compound & space group & system & theory & remark & result & measured \\
\hline
SiO2 & Pna21 & (100) surface, 10.3 Å film & PBE & - & ⟨d_NN⟩ 1.596 angstrom; separation of the film's two opposite outermost atomic planes 9.257 angstrom; minimum interatomic distance 1.540 angstrom & - \\
ordered AuZn0.5Cd0.5 & P2/m, monoclinic & - & AM05 & - & electronic density of states near the Fermi level (within about 0.4 eV) 0.287 states/eV per atom; mixing energy relative to AuCd and AuZn in the R-3m structure 26.53 meV per atom & - \\
Nb (columbium) & - & neutral single vacancy, supercell size: 32 atoms, reference: pure elements & PBEsol & doubtful: it includes the strain energy of another functional's geometry & formation energy E_f 2.90 eV & Nb (bcc, Im-3m): vacancy formation energy 2.75 eV \\
Mg3P2 (trimagnesium diphosphide) & Pn-3m, cubic & (111) facet, thickness t = 3.5 Å & HSE06@PBE & - & ionization energy 4.75 eV & - \\